formula & space group & method & result \\
\hline
Ba$_{2}$CmReO$_{6}$ & Fm$\bar{3}$m & r2SCAN meta-GGA & minimum Re–O interatomic distance 1.96 Å; minimum Cm–O interatomic distance 2.29 Å; minimum Ba–O interatomic distance 3.01 Å \\
Na$_{3}$LaBi$_{2}$S$_{6}$ & C2/m & r2SCAN meta-GGA & elastic stiffness C46 4.7 GPa \\
YBiO4 & I41/a & r2SCAN meta-GGA & electric field gradient (EFG) V$_{zz}$ at oxygen nuclei 13.3 ×10²¹ V/m²; EFG asymmetry parameter η at the O site 0.07; magnitude of the O quadrupole coupling constant 8.25 MHz; highest NQR transition frequency for O 2.47 MHz \\
MgTiNiRh & F$\bar{4}$3m & r2SCAN meta-GGA & ratio of absorption cross-section to particle volume for a small sphere suspended in water at wavelengths of 400 to 700 nm 12 μm²/μm³; ratio of absorption cross-section to particle volume for a small sphere suspended in water at wavelengths of 700 to 1350 nm 6.8 μm²/μm³ \\
TaMnFeGa & F$\bar{4}$3m & r2SCAN meta-GGA & ε$_{2}$^inter(3 eV) 18; ε$_{2}$^inter(5 eV) 12 \\
Tm$_{6}$UO$_{12}$ & R$\bar{3}$ & r2SCAN meta-GGA & electron density-of-states effective mass 20 mₑ; effective density of states for electrons at T = 300 K 2.3e+21 per cm³; energy offset of the second conduction band from the first 0.73 eV; hole effective mass 3.7 mₑ; effective hole mass for density of states calculations 11 mₑ; hole effective density of states (Nv) at 300 K 9.1e+20 per cm³ \\
SiC6N4H8F6 & Cmmm & r2SCAN meta-GGA & non-SOC r2SCAN band gap 3.69 eV \\
Sr$_{2}$GeO$_{4}$ & Pna2$_{1}$ & r2SCAN meta-GGA & average electron effective mass 0.43 mₑ \\